DFT results

Si-doped Al36Ga12N48 by our DFT code (r2SCAN, Freysoldt) => (+/−) depth -0.476 eV, correlation energy U 1.05 eV, optical ionisation energy 0.589 eV
Se in Al48N48 at +1.5% strain by VASP (PBEsol, Makov-Payne) => (+/−) depth -0.231 eV, correlation energy U 0.578 eV, optical ionisation energy 0.493 eV
Al42Ga6N48 doped with sulfur and strained to −1% by our DFT code (r2SCAN, Freysoldt) => (+/−) depth -0.0597 eV, optical ionisation energy 1.06 eV
Sn-doped Al12Ga36N48 by VASP (PBEsol, Makov-Payne) => (+/−) depth -0.679 eV, correlation energy U 1.43 eV
Al18Ga28In2N48 doped with carbon and strained to −2% by VASP (PBEsol, Makov-Payne) => (+/−) depth -0.400 eV, correlation energy U 0.874 eV, optical ionisation energy 0.924 eV
Al16Ga30B2N48 doped with carbon and strained to −1.5% by our DFT code (r2SCAN, Freysoldt) => (+/−) depth 0.0506 eV, correlation energy U -0.0152 eV